Calculated properties

rutile RuO2 by DFT-LDA → density of states within about 0.4 eV of the Fermi level 0.723 states/eV per atom
triclinic HfZr2S3Te3 in P1 by rVV10 → density of states within about 0.4 eV of the Fermi level 0.225 states/eV per atom
triclinic Ta2WCN2 in P1, neutral missing Ta atom (VTa) (6-fold site), 36-atom cell by GGA-PBEsol → density of states within about 0.4 eV of the Fermi level 0.210 states/eV per atom
PdNi4Cu3 in P2/c, Ag substituting for Pd, 1 in 4 by GGA-PBEsol → density of states within about 0.4 eV of the Fermi level 1.227 states/eV per atom, net spin moment of the cell 6.949 μB, largest spin moment on one atom 0.475 μB
HfNbTi2O8 in Pmm2, neutral O vacancy (site 6 of 8), 24-atom cell by v2-sregTM → density of states within about 0.4 eV of the Fermi level 0.409 states/eV per atom
Fe2HfSi2 in Pbcm by PBEsol+SOC → density of states within about 0.4 eV of the Fermi level 0.650 states/eV per atom, largest spin moment on one atom 1.003 μB, largest orbital moment on one atom, in size 0.043 μB
tetragonal YNi12 in I4/mmm, neutral interstitial O atom (O_i), 26-atom cell by r2SCAN meta-GGA → density of states within about 0.4 eV of the Fermi level 1.053 states/eV per atom, spin polarisation near the Fermi level -68.85 %, largest spin moment on one atom 0.756 μB
hexagonal CaYPt4Sn2 in P-6m2, Ag-on-Pt substitution (AgPt) (next to 3 Ca, 4 Pt, 3 Sn and 1 Y), 1 in 16 by r2SCAN-L → density of states within about 0.4 eV of the Fermi level 0.466 states/eV per atom
triclinic ScCu2Zn10 in P-1, neutral interstitial B atom (B_i), 26-atom cell by r2SCAN meta-GGA → density of states within about 0.4 eV of the Fermi level 0.236 states/eV per atom
trigonal Zr3Pt2PdZn3 in P31m, neutral interstitial N atom (N_i), 27-atom cell by WC → density of states within about 0.4 eV of the Fermi level 0.595 states/eV per atom
trigonal Ag5Pb2O6 in P-31m, C-on-O substitution (CO), 1 in 12 by revTPSS → density of states within about 0.4 eV of the Fermi level 0.197 states/eV per atom
tetragonal Pd9CuIn2 in P4/mmm, neutral Cu-on-In antisite (CuIn), 24-atom cell by optB86b-vdW → density of states within about 0.4 eV of the Fermi level 0.910 states/eV per atom
tetragonal Sc2Pt4ZnSi3 in P-4m2, neutral Pt self-interstitial (Pt_i), 30-atom cell by HSE06 hybrid DFT → density of states within about 0.4 eV of the Fermi level 0.434 states/eV per atom
tetragonal HfIn2 in I41/amd by MS-B86bl → density of states within about 0.4 eV of the Fermi level 0.381 states/eV per atom
trigonal Hf3GeCN in P-3m1 by TM → density of states within about 0.4 eV of the Fermi level 0.304 states/eV per atom
CsCl-type TiRu, Na-on-Ti substitution (NaTi), 1 in 16 by r2SCAN+rVV10 → density of states within about 0.4 eV of the Fermi level 0.289 states/eV per atom
Ti3AgAl4 in P2/m, W substituting for Ti (next to 8 Al and 4 Ti), 8.33% W by DFT-LDA → density of states within about 0.4 eV of the Fermi level 0.705 states/eV per atom
cubic MnAu2Ga in Fm-3m, Ge-on-Ga substitution (GeGa), 1 in 8 by GGA-PBEsol → density of states within about 0.4 eV of the Fermi level 0.403 states/eV per atom, spin polarisation near the Fermi level -19.10 %, largest spin moment on one atom 3.868 μB
tetragonal Ca4Pd2N in I4/mmm, F-on-N substitution (FN), 1 in 5 by HSE06 hybrid DFT → density of states within about 0.4 eV of the Fermi level 0.395 states/eV per atom
tetragonal Ca2MnPd3As4 in P-4m2, Zr-on-Ca substitution (ZrCa), 1 in 8 by r2SCAN+rVV10 → density of states within about 0.4 eV of the Fermi level 0.353 states/eV per atom, spin polarisation near the Fermi level 10.74 %, largest spin moment on one atom 4.076 μB
hexagonal HfMoN2 in P-6m2, W-on-Hf substitution (WHf), 12.5% W by r2SCAN meta-GGA → density of states within about 0.4 eV of the Fermi level 0.404 states/eV per atom
Ta3W3Mo in Cm by r2SCAN meta-GGA → density of states within about 0.4 eV of the Fermi level 0.620 states/eV per atom
tetragonal ScHf2Zr4Ti in P4/mmm, Pb-on-Ti substitution (PbTi), 1 in 4 by GGA-PBEsol → density of states within about 0.4 eV of the Fermi level 1.393 states/eV per atom
tetragonal SrMg4Pd2 in P42/mnm by GGA-PBEsol → density of states within about 0.4 eV of the Fermi level 0.425 states/eV per atom